HfZrCN [R3m, rhombohedral], -0.75% biaxial strain in the (0001) plane | DFT (PBEsol) | DOS near EF (about ±0.2 eV) 0.241 states/eV per atom | Fermi velocity averaged over the Fermi surface 8.467 10⁵ m/s | total energy per atom referenced to zero strain 2.274 meV/atom | average in-plane stress (tensile positive) -4.155 GPa
Ge3C [P-4m2, tetragonal], +2.4% biaxial strain in the (110) plane, other dimensions held | DFT (PBEsol) | DOS near EF (about ±0.2 eV) 0.101 states/eV per atom | average in-plane stress (tensile positive) 5.158 GPa
ZrTiN2 [R-3m, rhombohedral], at 5 GPa | WC | DOS near EF (about ±0.2 eV) 0.391 states/eV per atom
B2 PtAl, -0.75% biaxial strain in the (001) plane | DFT-LDA | DOS near EF (about ±0.2 eV) 0.333 states/eV per atom | total energy per atom referenced to zero strain 0.391 meV/atom | average in-plane stress (tensile positive) -0.095 GPa
FePt2Co [Pmmm] | DFT-LDA | DOS near EF (about ±0.2 eV) 0.997 states/eV per atom | Fermi velocity averaged over the Fermi surface 3.058 10⁵ m/s | spin polarisation in the vicinity of the Fermi level -59.78 % | maximum local spin moment 3.035 Bohr magnetons
Sn2CGe [R3m, rhombohedral], +2% uniaxial strain along [1-100] | optB88-vdW | DOS near EF (about ±0.2 eV) 0.185 states/eV per atom | Fermi velocity averaged over the Fermi surface 4.316 10⁵ m/s
NbMo2 [I4/mmm] | PW91 | DOS near EF (about ±0.2 eV) 0.501 states/eV per atom | Fermi velocity averaged over the Fermi surface 7.531 10⁵ m/s
La2MnAlO6 [P4/mmm], at 2.5 GPa | DFT (PBEsol) (remark: doubtful) | DOS near EF (about ±0.2 eV) 0.208 states/eV per atom | spin polarisation in the vicinity of the Fermi level -47.75 % | maximum local spin moment 3.115 Bohr magnetons
rock-salt YSb [Fm-3m, cubic], at 2 GPa | PBE+SOC | DOS near EF (about ±0.2 eV) 0.150 states/eV per atom | Fermi velocity averaged over the Fermi surface 7.665 10⁵ m/s
NdAu2Ge2 [I4/mmm] | DFT (PBEsol) | DOS near EF (about ±0.2 eV) 1.322 states/eV per atom | spin polarisation in the vicinity of the Fermi level 77.56 % | maximum local spin moment 3.126 Bohr magnetons
Ti2SiTe6 [C2/m, monoclinic] | DFT-LDA | DOS near EF (about ±0.2 eV) 0.465 states/eV per atom
Zr4Mo2BN [P-3m1] | DFT (PBE) | DOS near EF (about ±0.2 eV) 0.867 states/eV per atom
PbGa4 [P4/nbm] | r2SCAN+rVV10 | DOS near EF (about ±0.2 eV) 0.428 states/eV per atom
Mo2N [I4_1/amd, tetragonal], +2% uniaxial strain along [001], other dimensions held | DFT-LDA | DOS near EF (about ±0.2 eV) 0.671 states/eV per atom | σ (uniaxial, tension positive) 8.485 GPa
NaCu4Se3 [P4/mmm, tetragonal] | revPBE | DOS near EF (about ±0.2 eV) 0.407 states/eV per atom
Bi2TiAlO6 [P4/mmm] | DFT (PBE) | DOS near EF (about ±0.2 eV) 0.294 states/eV per atom
ZrReSe4 [P-6m2, hexagonal], +0.8% uniaxial strain along [11-20] | rev-vdW-DF2 | DOS near EF (about ±0.2 eV) 0.614 states/eV per atom
LiMgAuSn [F-43m, cubic] | WC | DOS near EF (about ±0.2 eV) 0.182 states/eV per atom
Co2CS [Pmn2_1, orthorhombic] | RPBE | DOS near EF (about ±0.2 eV) 0.759 states/eV per atom
NiAs-type CrSb [P63/mmc] | rSCAN | DOS near EF (about ±0.2 eV) 0.406 states/eV per atom | Fermi velocity averaged over the Fermi surface 5.460 10⁵ m/s | spin polarisation in the vicinity of the Fermi level 51.19 % | maximum local spin moment 3.148 Bohr magnetons [lab value: ordered moment 2.7 μB (for Cr, 298 K, neutron diffraction)]
InGa3 [P6_3/mmc, hexagonal] | DFT (PBEsol) (remark: doubtful) | DOS near EF (about ±0.2 eV) 0.370 states/eV per atom
CuNi [R-3m, rhombohedral], on the lattice of PdNi | revTPSS (remark: doubtful) | DOS near EF (about ±0.2 eV) 0.987 states/eV per atom | spin polarisation in the vicinity of the Fermi level -39.38 %
Sc2GaBi3 [P-6m2, hexagonal], -2.25% biaxial strain in the (11-20) plane | DFT (PBEsol) | DOS near EF (about ±0.2 eV) 0.579 states/eV per atom
AlBNP [Cm, monoclinic], +1% uniaxial strain along [001] | revPBE | DOS near EF (about ±0.2 eV) 0.131 states/eV per atom | total energy per atom referenced to zero strain 0.776 meV/atom | σ (uniaxial, tension positive) 2.144 GPa